First-principles data

Within r2SCAN+rVV10, an unsupported (110) slab of rutile SnO$_2$ (space group P42/mnm) containing 4 cation layers (2×1 surface unit cell, area 43 Å², NH$_3$ adsorbed on both sides, 2 on each) (remark: not checked against measurements) is found to have a mean nearest-neighbor cation–anion distance in cation layer 1 from the surface (two-face average) of 2.074 angstrom and a mean nearest-neighbor cation–anion distance in cation layer 2 from the surface (two-face average) of 2.061 angstrom.

Within r2SCAN+rVV10, a free-standing (110) film of 10 cation layers cut from zinc blende (F-43m) GaN (indexed on a 4.5 × 4.5 × 4.5 Å cell, 2×2 cell, with 6 H2O taken up on each face per 57 Å² cell) (remark: not checked against measurements) is found to have a mean nearest-neighbor cation–anion distance in cation layer 1 from the surface (two-face average) of 1.921 angstrom, a mean nearest-neighbor cation–anion distance in cation layer 2 from the surface (two-face average) of 1.933 angstrom, a mean nearest-neighbor cation–anion distance in cation layer 3 from the surface (two-face average) of 1.952 angstrom, a mean nearest-neighbor cation–anion distance in cation layer 4 from the surface (two-face average) of 1.947 angstrom and a mean nearest-neighbor cation–anion distance in cation layer 5 from the surface (two-face average) of 1.948 angstrom.